Relaxed structures from a DFT study of Hf(MeCp)2(CH3) adsorbed on Si-terminated HfSi(210) (axes b < c < a)

They can include metastable forms and reference structures, such as a clean host or a free molecule. Learned potentials proposed many of the starting structures, and made any amorphous part.

A slab (C13H17Hf49Si48), relaxed in rev-vdW-DF2 with the first 40 atoms held:
127
Lattice="14.6273 0 0 -0.3528 14.6231 0 0 0 25" pbc="T T F"
Si 0.354 1.42 6
Si 6.852 2.216 6
Si 11.236 5.076 6
Si 3.107 5.872 6
Si 7.491 8.732 6
Si 13.99 9.527 6
Si 3.746 12.387 6
Si 10.244 13.183 6
Hf 12.425 0.544 6.156
Hf 2.293 3.295 6.156
Hf 8.68 4.2 6.156
Hf 13.176 6.951 6.156
Hf 4.935 7.856 6.156
Hf 9.431 10.607 6.156
Hf 1.19 11.512 6.156
Hf 5.686 14.262 6.156
Hf 9.094 0.878 6.669
Hf 13.59 3.629 6.669
Hf 5.349 4.534 6.669
Hf 9.845 7.285 6.669
Hf 1.604 8.19 6.669
Hf 6.1 10.94 6.669
Hf 12.486 11.846 6.669
Hf 2.355 14.596 6.669
Si 4.535 1.957 6.825
Si 11.034 2.753 6.825
Si 0.79 5.613 6.825
Si 7.289 6.409 6.825
Si 11.673 9.269 6.825
Si 3.543 10.065 6.825
Si 7.928 12.925 6.825
Si -0.201 13.721 6.825
Si 4.901 0.217 8.543
Si 9.285 3.077 8.543
Si 1.156 3.873 8.543
Si 5.54 6.732 8.543
Si 12.038 7.528 8.543
Si 1.795 10.388 8.543
Si 8.293 11.184 8.543
Si 12.677 14.044 8.543
Hf 0.349 1.284 8.754
Hf 6.715 2.215 8.759
Hf 11.236 4.942 8.755
Hf 2.975 5.863 8.767
Hf 7.491 8.597 8.757
Hf 13.854 9.522 8.757
Hf 3.741 12.252 8.762
Hf 10.106 13.18 8.761
Hf 11.655 1.621 9.236
Hf 3.391 2.554 9.231
Hf 14.271 6.211 9.245
Hf 4.167 8.934 9.236
Hf 10.528 9.864 9.249
Hf 0.42 12.589 9.245
Hf 6.784 13.526 9.249
Si 13.506 3.586 9.341
Hf 7.908 5.279 9.286
Si 1.564 8.107 9.349
Si 6.016 10.904 9.347
Si 2.269 14.554 9.348
Si 9.054 0.802 9.352
Si 5.312 4.443 9.402
Si 9.756 7.245 9.362
Si 12.445 11.765 9.351
Hf 4.801 0.219 11.181
Hf 9.305 2.99 11.177
Hf 1.058 3.879 11.181
Hf 5.53 6.653 11.199
Hf 11.952 7.544 11.186
Hf 1.793 10.303 11.182
Hf 8.203 11.2 11.184
Hf 12.681 13.955 11.184
Si 7.373 1.09 11.328
Si 10.117 5.589 11.314
Si 6.333 9.242 11.305
Si 13.83 1.924 11.352
Si 3.625 4.74 11.356
Si -0.109 8.393 11.363
Si 10.772 12.053 11.364
Si 2.593 12.887 11.368
Hf 1.473 0.58 11.614
Hf 12.386 4.256 11.602
Hf 2.251 6.996 11.621
Hf 13.137 10.649 11.622
Hf 4.885 11.573 11.619
Hf 9.39 14.307 11.619
Hf 8.631 7.936 11.659
Hf 5.98 3.325 11.803
Si 11.516 1.633 12.035
Si 3.349 2.391 11.996
Si 4.005 8.973 12.033
Si 7.79 5.321 12.095
Si 14.294 6.069 12.066
Si 10.559 9.732 12.062
Si 0.268 12.605 12.061
Si 6.803 13.384 12.068
H 10.236 3.613 13.696
H 5.343 7.147 13.681
H 7.495 8.706 13.682
H 6.216 2.22 13.784
H 4.911 3.479 13.806
C 5.881 3.173 14.282
H 8.451 1.763 14.5
H 8.955 7.966 14.489
C 9.651 3.64 14.617
H 10.818 6.212 14.556
C 5.815 6.744 14.583
C 7.914 8.307 14.633
Hf 7.426 4.785 14.749
C 8.742 2.651 15.058
H 5.509 2.78 15.245
C 7.012 7.245 15.179
H 4.299 5.263 15.282
H 7.968 9.186 15.298
C 5.226 5.802 15.46
C 9.763 4.652 15.617
C 10.7 5.822 15.581
H 11.703 5.527 15.931
H 10.358 6.644 16.227
C 8.272 3.038 16.34
C 7.145 6.601 16.434
C 6.057 5.696 16.604
C 8.924 4.247 16.693
H 7.559 2.491 16.953
H 7.939 6.795 17.151
H 5.882 5.059 17.468
H 8.806 4.774 17.636

A slab (C13H17Hf49Si48), relaxed in rev-vdW-DF2 with the first 40 atoms held:
127
Lattice="14.6273 0 0 -0.3528 14.6231 0 0 0 25" pbc="T T F"
Si 0.354 1.42 6
Si 6.852 2.216 6
Si 11.236 5.076 6
Si 3.107 5.872 6
Si 7.491 8.732 6
Si 13.99 9.527 6
Si 3.746 12.387 6
Si 10.244 13.183 6
Hf 12.425 0.544 6.156
Hf 2.293 3.295 6.156
Hf 8.68 4.2 6.156
Hf 13.176 6.951 6.156
Hf 4.935 7.856 6.156
Hf 9.431 10.607 6.156
Hf 1.19 11.512 6.156
Hf 5.686 14.262 6.156
Hf 9.094 0.878 6.669
Hf 13.59 3.629 6.669
Hf 5.349 4.534 6.669
Hf 9.845 7.285 6.669
Hf 1.604 8.19 6.669
Hf 6.1 10.94 6.669
Hf 12.486 11.846 6.669
Hf 2.355 14.596 6.669
Si 4.535 1.957 6.825
Si 11.034 2.753 6.825
Si 0.79 5.613 6.825
Si 7.289 6.409 6.825
Si 11.673 9.269 6.825
Si 3.543 10.065 6.825
Si 7.928 12.925 6.825
Si -0.201 13.721 6.825
Si 4.901 0.217 8.543
Si 9.285 3.077 8.543
Si 1.156 3.873 8.543
Si 5.54 6.732 8.543
Si 12.038 7.528 8.543
Si 1.795 10.388 8.543
Si 8.293 11.184 8.543
Si 12.677 14.044 8.543
Hf 7.494 8.596 8.741
Hf 13.863 9.511 8.745
Hf 0.352 1.287 8.753
Hf 6.723 2.201 8.764
Hf 11.227 4.946 8.762
Hf 2.971 5.867 8.764
Hf 3.74 12.252 8.755
Hf 10.104 13.18 8.767
Hf 11.658 1.624 9.225
Hf 3.389 2.556 9.244
Hf 7.909 5.279 9.239
Hf 14.272 6.216 9.242
Hf 4.164 8.938 9.237
Hf 10.533 9.867 9.222
Hf 0.432 12.597 9.248
Si 13.505 3.595 9.343
Si 5.309 4.445 9.349
Si 6.018 10.902 9.344
Hf 6.787 13.523 9.254
Si 2.275 14.56 9.35
Si 9.059 0.789 9.388
Si 9.754 7.247 9.388
Si 1.563 8.11 9.36
Si 12.477 11.748 9.368
Hf 4.816 0.223 11.185
Hf 9.275 2.997 11.186
Hf 1.065 3.881 11.185
Hf 5.537 6.63 11.178
Hf 11.963 7.509 11.174
Si 6.31 9.217 11.246
Hf 1.807 10.309 11.189
Si 10.767 12.035 11.163
Hf 12.67 13.954 11.2
Si 13.829 1.929 11.336
Hf 8.207 11.162 11.255
Si 7.398 1.062 11.373
Si 3.632 4.731 11.371
Si 10.076 5.583 11.37
Si -0.116 8.408 11.353
Si 2.603 12.9 11.356
Hf 1.488 0.602 11.617
Hf 5.991 3.316 11.618
Hf 12.372 4.263 11.611
Hf 2.257 6.99 11.629
Hf 4.876 11.555 11.608
Hf 8.594 7.908 11.746
Hf 9.414 14.249 11.702
Hf 13.112 10.668 11.768
Si 11.506 1.686 11.973
Si 7.747 5.26 12.033
Si 10.555 9.695 11.97
Si 0.304 12.63 12.045
Si 3.407 2.402 12.063
Si 14.297 6.071 12.06
Si 4.022 8.953 12.056
Si 6.777 13.36 12.062
H 13.422 9.822 13.745
H 10.14 0.359 13.814
Hf 10.772 11.729 13.828
H 12.439 14.426 13.936
H 6.678 9.349 13.975
H 8.227 7.144 14.121
C 8.577 8.179 14.243
C 7.74 9.337 14.207
C 12.883 10.706 14.207
C 10.235 14.108 14.336
H 11.793 7.792 14.353
C 11.655 13.933 14.515
H 13.676 11.326 14.642
C 9.82 8.535 14.82
C 8.454 10.412 14.776
H 7.471 13.501 14.887
H 10.669 6.565 14.967
H 12.393 10.173 15.045
C 10.97 7.617 15.072
H 7.994 11.353 15.057
C 9.745 9.914 15.168
C 9.57 13.452 15.419
C 11.846 13.107 15.643
C 8.125 13.613 15.767
H 10.358 10.339 15.967
H 12.803 12.784 16.044
H 11.391 7.762 16.08
H 8.313 0.007 16.159
C 10.566 12.805 16.187
H 7.809 12.904 16.545
H 10.378 12.222 17.088

A slab (C13H17Hf49Si48), relaxed in rev-vdW-DF2 with the first 40 atoms held:
127
Lattice="14.6273 0 0 -0.3528 14.6231 0 0 0 25" pbc="T T F"
Si 0.354 1.42 6
Si 6.852 2.216 6
Si 11.236 5.076 6
Si 3.107 5.872 6
Si 7.491 8.732 6
Si 13.99 9.527 6
Si 3.746 12.387 6
Si 10.244 13.183 6
Hf 12.425 0.544 6.156
Hf 2.293 3.295 6.156
Hf 8.68 4.2 6.156
Hf 13.176 6.951 6.156
Hf 4.935 7.856 6.156
Hf 9.431 10.607 6.156
Hf 1.19 11.512 6.156
Hf 5.686 14.262 6.156
Hf 9.094 0.878 6.669
Hf 13.59 3.629 6.669
Hf 5.349 4.534 6.669
Hf 9.845 7.285 6.669
Hf 1.604 8.19 6.669
Hf 6.1 10.94 6.669
Hf 12.486 11.846 6.669
Hf 2.355 14.596 6.669
Si 4.535 1.957 6.825
Si 11.034 2.753 6.825
Si 0.79 5.613 6.825
Si 7.289 6.409 6.825
Si 11.673 9.269 6.825
Si 3.543 10.065 6.825
Si 7.928 12.925 6.825
Si -0.201 13.721 6.825
Si 4.901 0.217 8.543
Si 9.285 3.077 8.543
Si 1.156 3.873 8.543
Si 5.54 6.732 8.543
Si 12.038 7.528 8.543
Si 1.795 10.388 8.543
Si 8.293 11.184 8.543
Si 12.677 14.044 8.543
Hf 3.748 12.249 8.742
Hf 0.346 1.285 8.752
Hf 6.707 2.205 8.783
Hf 11.232 4.945 8.753
Hf 2.981 5.854 8.769
Hf 7.488 8.598 8.758
Hf 13.853 9.522 8.762
Hf 10.106 13.177 8.76
Hf 11.658 1.624 9.225
Hf 3.393 2.556 9.236
Hf 7.914 5.278 9.241
Hf 14.27 6.212 9.244
Hf 4.17 8.933 9.247
Hf 10.526 9.868 9.244
Hf 0.418 12.592 9.242
Si 9.059 0.801 9.348
Si 13.504 3.593 9.343
Si 9.763 7.249 9.347
Si 1.568 8.101 9.349
Hf 6.787 13.53 9.279
Si 2.269 14.556 9.34
Si 5.321 4.44 9.413
Si 6.02 10.899 9.356
Si 12.442 11.766 9.355
Hf 4.775 0.207 11.243
Hf 9.282 2.997 11.166
Hf 1.061 3.887 11.177
Hf 5.543 6.65 11.194
Hf 11.947 7.539 11.186
Hf 1.793 10.283 11.181
Hf 8.211 11.182 11.189
Hf 12.677 13.961 11.187
Si 7.357 1.077 11.309
Si 13.829 1.935 11.344
Si 10.091 5.584 11.35
Si 2.57 12.863 11.278
Si 3.649 4.732 11.372
Si -0.115 8.391 11.37
Si 6.339 9.232 11.361
Si 10.762 12.069 11.389
Hf 1.459 0.583 11.59
Hf 12.377 4.263 11.613
Hf 2.251 6.987 11.623
Hf 8.631 7.916 11.616
Hf 13.132 10.65 11.627
Hf 4.859 11.538 11.628
Hf 9.366 14.324 11.645
Hf 6.018 3.29 11.827
Si 11.523 1.664 11.994
Si 3.336 2.417 12.006
Si 7.78 5.332 12.021
Si 14.29 6.066 12.065
Si 4.009 8.935 12.057
Si 10.546 9.725 12.061
Si 0.269 12.606 12.063
Si 6.807 13.372 12.085
H 3.422 14.342 13.353
H 5.714 11.597 13.829
H 3.866 11.712 13.764
H 9.938 14.508 13.774
H 5.284 3.2 13.881
H 7.077 3.604 13.891
H 9.552 2.465 14.117
C 4.114 14.435 14.207
Hf 6.873 0.601 14.256
C 6.3 2.894 14.259
C 9.435 0.241 14.385
C 4.785 11.911 14.368
H 8.449 12.074 14.574
C 9.194 1.61 14.689
C 4.814 13.337 14.81
H 4.005 1.861 14.933
C 4.505 0.911 15.098
H 4.705 11.22 15.221
H 6.198 3.179 15.317
C 8.517 14.057 15.422
C 8.651 12.571 15.537
H 9.678 12.297 15.829
C 8.471 1.659 15.904
C 5.331 13.808 16.032
C 5.291 0.544 16.21
H 7.97 12.157 16.294
C 8.31 0.328 16.367
H 8.149 2.561 16.417
H 5.89 13.201 16.74
H 5.527 1.174 17.064
H 7.841 0.04 17.303

A slab (C13H17Hf49Si48), relaxed in rev-vdW-DF2 with the first 40 atoms held:
127
Lattice="14.6273 0 0 -0.3528 14.6231 0 0 0 25" pbc="T T F"
Si 0.354 1.42 6
Si 6.852 2.216 6
Si 11.236 5.076 6
Si 3.107 5.872 6
Si 7.491 8.732 6
Si 13.99 9.527 6
Si 3.746 12.387 6
Si 10.244 13.183 6
Hf 12.425 0.544 6.156
Hf 2.293 3.295 6.156
Hf 8.68 4.2 6.156
Hf 13.176 6.951 6.156
Hf 4.935 7.856 6.156
Hf 9.431 10.607 6.156
Hf 1.19 11.512 6.156
Hf 5.686 14.262 6.156
Hf 9.094 0.878 6.669
Hf 13.59 3.629 6.669
Hf 5.349 4.534 6.669
Hf 9.845 7.285 6.669
Hf 1.604 8.19 6.669
Hf 6.1 10.94 6.669
Hf 12.486 11.846 6.669
Hf 2.355 14.596 6.669
Si 4.535 1.957 6.825
Si 11.034 2.753 6.825
Si 0.79 5.613 6.825
Si 7.289 6.409 6.825
Si 11.673 9.269 6.825
Si 3.543 10.065 6.825
Si 7.928 12.925 6.825
Si -0.201 13.721 6.825
Si 4.901 0.217 8.543
Si 9.285 3.077 8.543
Si 1.156 3.873 8.543
Si 5.54 6.732 8.543
Si 12.038 7.528 8.543
Si 1.795 10.388 8.543
Si 8.293 11.184 8.543
Si 12.677 14.044 8.543
Hf 10.107 13.183 8.749
Hf 0.352 1.284 8.758
Hf 6.716 2.209 8.755
Hf 11.231 4.942 8.764
Hf 2.972 5.863 8.761
Hf 7.492 8.595 8.759
Hf 13.856 9.521 8.763
Hf 3.745 12.249 8.763
Hf 11.658 1.622 9.246
Hf 3.39 2.551 9.245
Hf 7.911 5.28 9.236
Hf 14.273 6.211 9.234
Hf 4.173 8.936 9.249
Hf 0.422 12.592 9.249
Hf 6.782 13.519 9.238
Si 9.052 0.795 9.346
Si 13.51 3.586 9.347
Si 5.308 4.448 9.349
Hf 10.525 9.858 9.264
Si 9.756 7.246 9.402
Si 1.57 8.107 9.35
Si 6.024 10.899 9.352
Si 12.449 11.756 9.35
Si 2.275 14.552 9.354
Hf 4.811 0.217 11.185
Hf 9.292 2.981 11.182
Hf 1.074 3.862 11.179
Hf 5.546 6.634 11.184
Hf 11.963 7.508 11.205
Hf 1.807 10.297 11.192
Hf 8.202 11.201 11.182
Hf 12.691 13.96 11.182
Si 10.089 5.566 11.346
Si 6.353 9.224 11.336
Si 10.775 12.083 11.287
Si 7.381 1.08 11.351
Si 13.833 1.919 11.362
Si 3.635 4.731 11.367
Si -0.103 8.388 11.358
Si 2.597 12.886 11.371
Hf 1.494 0.594 11.625
Hf 5.99 3.32 11.617
Hf 12.38 4.245 11.613
Hf 2.266 6.991 11.621
Hf 13.146 10.654 11.633
Hf 4.886 11.561 11.617
Hf 9.391 14.311 11.613
Hf 8.631 7.898 11.807
Si 7.755 5.247 12.013
Si 14.325 6.035 12.018
Si 10.581 9.751 12.024
Si 6.793 13.384 12.037
Si 11.512 1.641 12.066
Si 3.412 2.399 12.062
Si 4.03 8.951 12.066
Si 0.274 12.609 12.073
H 12.393 7.023 13.588
H 7.974 11.527 13.736
H 8.802 6.923 13.803
H 7.636 8.317 13.82
H 10.49 12.482 14.14
C 8.569 7.908 14.296
H 10.292 5.425 14.402
C 12.077 7.592 14.472
H 13.499 9.33 14.476
C 8.635 11.29 14.574
Hf 10.286 9.37 14.672
C 9.924 11.842 14.817
C 12.706 8.771 14.972
H 6.369 9.7 14.992
H 8.175 7.534 15.257
C 10.513 5.755 15.429
C 11.187 7.089 15.457
C 8.238 10.523 15.701
H 11.179 4.998 15.876
C 6.875 9.954 15.935
H 9.576 5.747 16.005
C 10.34 11.404 16.094
C 12.181 9.016 16.261
H 6.248 10.701 16.448
C 11.221 8.002 16.546
H 6.901 9.056 16.568
C 9.315 10.569 16.63
H 11.271 11.677 16.581
H 12.473 9.822 16.926
H 10.662 7.893 17.474
H 9.319 10.101 17.613

A slab (C13H17Hf49Si48), relaxed in rev-vdW-DF2 with the first 40 atoms held:
127
Lattice="14.6273 0 0 -0.3528 14.6231 0 0 0 25" pbc="T T F"
Si 0.354 1.42 6
Si 6.852 2.216 6
Si 11.236 5.076 6
Si 3.107 5.872 6
Si 7.491 8.732 6
Si 13.99 9.527 6
Si 3.746 12.387 6
Si 10.244 13.183 6
Hf 12.425 0.544 6.156
Hf 2.293 3.295 6.156
Hf 8.68 4.2 6.156
Hf 13.176 6.951 6.156
Hf 4.935 7.856 6.156
Hf 9.431 10.607 6.156
Hf 1.19 11.512 6.156
Hf 5.686 14.262 6.156
Hf 9.094 0.878 6.669
Hf 13.59 3.629 6.669
Hf 5.349 4.534 6.669
Hf 9.845 7.285 6.669
Hf 1.604 8.19 6.669
Hf 6.1 10.94 6.669
Hf 12.486 11.846 6.669
Hf 2.355 14.596 6.669
Si 4.535 1.957 6.825
Si 11.034 2.753 6.825
Si 0.79 5.613 6.825
Si 7.289 6.409 6.825
Si 11.673 9.269 6.825
Si 3.543 10.065 6.825
Si 7.928 12.925 6.825
Si -0.201 13.721 6.825
Si 4.901 0.217 8.543
Si 9.285 3.077 8.543
Si 1.156 3.873 8.543
Si 5.54 6.732 8.543
Si 12.038 7.528 8.543
Si 1.795 10.388 8.543
Si 8.293 11.184 8.543
Si 12.677 14.044 8.543
Hf 7.494 8.596 8.741
Hf 13.864 9.511 8.744
Hf 0.352 1.287 8.753
Hf 6.723 2.201 8.764
Hf 11.227 4.946 8.762
Hf 2.971 5.867 8.764
Hf 3.74 12.252 8.755
Hf 10.104 13.18 8.767
Hf 11.658 1.625 9.224
Hf 3.389 2.556 9.244
Hf 7.909 5.279 9.239
Hf 14.272 6.215 9.242
Hf 4.164 8.938 9.237
Hf 10.533 9.867 9.222
Hf 0.432 12.597 9.248
Si 13.505 3.595 9.343
Si 5.31 4.445 9.349
Si 6.018 10.902 9.344
Hf 6.787 13.523 9.254
Si 2.275 14.56 9.35
Si 9.059 0.789 9.388
Si 9.754 7.247 9.388
Si 1.563 8.11 9.36
Si 12.477 11.748 9.368
Hf 4.816 0.223 11.185
Hf 9.275 2.997 11.186
Hf 1.065 3.882 11.185
Hf 5.537 6.63 11.178
Hf 11.963 7.509 11.174
Si 6.31 9.217 11.245
Hf 1.807 10.309 11.189
Si 10.767 12.035 11.163
Hf 12.67 13.953 11.2
Si 13.83 1.929 11.336
Hf 8.207 11.162 11.256
Si 7.398 1.062 11.373
Si 3.632 4.731 11.371
Si 10.076 5.583 11.37
Si -0.115 8.408 11.353
Si 2.603 12.9 11.356
Hf 1.489 0.602 11.617
Hf 5.991 3.316 11.618
Hf 12.372 4.263 11.611
Hf 2.257 6.99 11.629
Hf 4.876 11.555 11.608
Hf 8.594 7.908 11.746
Hf 9.414 14.249 11.703
Hf 13.113 10.668 11.768
Si 11.506 1.686 11.973
Si 7.747 5.261 12.034
Si 10.555 9.694 11.97
Si 0.304 12.63 12.045
Si 3.407 2.402 12.063
Si 14.297 6.071 12.06
Si 4.022 8.953 12.056
Si 6.777 13.361 12.063
H 13.416 9.813 13.743
H 10.148 0.361 13.815
Hf 10.775 11.73 13.827
H 12.447 14.424 13.931
H 6.679 9.368 13.973
H 8.217 7.155 14.12
C 8.572 8.188 14.241
C 7.74 9.351 14.205
C 12.883 10.701 14.205
H 11.775 7.77 14.338
C 10.244 14.109 14.337
C 11.664 13.932 14.511
H 13.681 11.319 14.636
C 9.816 8.538 14.822
C 8.458 10.421 14.776
H 7.481 13.516 14.895
H 10.651 6.564 14.989
H 12.392 10.173 15.045
C 10.961 7.615 15.072
H 8.002 11.363 15.06
C 9.746 9.916 15.171
C 9.581 13.456 15.422
C 11.857 13.106 15.638
C 8.137 13.619 15.774
H 10.363 10.34 15.968
H 12.814 12.782 16.037
H 11.399 7.773 16.07
H 8.33 0.012 16.174
C 10.578 12.807 16.187
H 7.82 12.907 16.548
H 10.391 12.224 17.089
